Calculated properties

According to DFT-PBEsol, Rb$_{3}$K$_{3}$Hg$_{3}$Te$_{2}$Se (space group #44) (at 4 GPa) (remark: without LO-TO splitting) has a highest zone-center phonon frequency of 152 cm-1.
According to vdW-DF3-opt2, rhombohedral perovskite BiAlO$_{3}$ has a volume of 11.2 Å³/atom.
At the DFT-PBEsol level, Rb$_{2}$SeCl$_{4}$IBr (space group #107) (+2.4% biaxial strain parallel to (110), zero out-of-plane strain) shows a calculated smallest direct gap of 2.052 eV.
At the DFT-PBEsol level, NaInTe$_{2}$ (space group #122) shows an elastic constant C13 of 19.03 GPa, an elastic constant C33 of 17.30 GPa, an elastic constant C44 of 8.66 GPa, a Poisson's ratio (Hill average) of 0.382, a longitudinal speed of sound in a polycrystal of 2.468 km/s and a transverse speed of sound in a polycrystal of 1.079 km/s.
At the DFT-r2SCAN level, ScCu2NiB (space group P4/mmm) (on the lattice of ScIr2NiB) shows a net magnetic moment of 0.00 μB/atom.
According to DFT-r2SCAN, PbMn2O6 (space group P-31m) (remark: not the ground state) has a largest spin moment on one atom of 2.589 μB.
At the DFT-PBEsol level, ordered Ge$_{0.5}$Si$_{1.5}$C$_{3}$ (space group #8) (at 15 GPa) shows a density of states within about 0.2 eV of the Fermi level of 0.166 states/eV per atom.
At the HSE12 level, BaMg$_{4}$Pb$_{2}$Si (space group #123) shows a density of states within about 0.2 eV of the Fermi level of 0.159 states/eV per atom.
At the DFT-HSE06 level, Ta$_{5}$Cu (space group #65) shows a volume of 17.2 Å³/atom.
In the lab, Si0.5Ge0.5 (alloy, amorphous) shows an optical gap of 1.43 eV (film, hydrogenated a-Si,Ge:H, about 50 at.% Ge, magnetron sputtered, Tauc plot). According to DFT-r2SCAN, ordered Si$_{0.5}$Ge$_{0.5}$ (space group #186) has a calculated band gap of 0.74 eV.
At the r²SCAN+D3(BJ)-ATM level, NaBaTeF (space group #129) shows a volume of 27.2 Å³/atom.
At the DFT-r2SCAN level, Ti$_{4}$MoWAl$_{6}$ (space group #12) (uniaxial [010] strain of +1.6%) (remark: without LO-TO splitting) shows a highest zone-center phonon frequency of 365 cm-1.